DFT results

formula	space group	system	functional	result
Gd₃As₂Te	C2/m	temperature: 300, mass of: Te, mass: 74.9	Boltzmann equation in r2SCAN, with Te's mass set to 74.9	mean phonon Γ/ω at 300 K (r2SCAN BTE, atomic mass of one species altered) 0.65 %; off-diagonal share of the phonon thermal conductivity at 300 K from r2SCAN Boltzmann transport with one atomic species assigned a different mass 1.66 %; four-phonon contribution to the total scattering rate of heat-carrying phonons at 300 K with one element's mass modified (BTE, r2SCAN) 5.7 %; Λ_50 at 300 K (phonon BTE, r2SCAN, mass of one element changed) 94.8 nm
Ba₆ThO₈	Fm3̄m	temperature: 300, mass of: Th, mass: 91.2	Boltzmann equation in r2SCAN, with Th's mass set to 91.2	mean phonon Γ/ω at 300 K (r2SCAN BTE, atomic mass of one species altered) 8.24 %